DFT results

## Pd2AlGa [P4/mmm]
PET-OMat-S (machine-learned potential) results
volume: 14.8 Å³/atom

## HfNb3P2 [I4mm]
DFT (r2SCAN) results
density of states within about 0.2 eV of the Fermi level: 0.553 states/eV per atom
Drude plasma energy (mean over directions): 4.507 eV
Drude plasma energy (in the basal plane): 4.440 eV
Drude plasma energy (along c): 4.637 eV
resistivity times mean free path, ρλ (mean over directions): 11.36 10⁻¹⁶ Ω m²
resistivity times mean free path, ρλ (in the basal plane): 11.98 10⁻¹⁶ Ω m²

## AgMnAlTe3 [Cm]
PBEsol+U results
remark: not the ground state
net magnetic moment: 0.83 μB/atom

## CdHg5Te6 [P3m1], +0.8% [0001] uniaxial strain
DFT (r2SCAN) results
lattice constant a: 4.637 Å
lattice constant c: 22.94 Å
density: 7.312 g/cm³
mean distance to the nearest neighbour: 2.848 Å
shortest distance from Te to its first shell of neighbours: 2.843 Å
longest distance from Te to its first shell of neighbours: 2.858 Å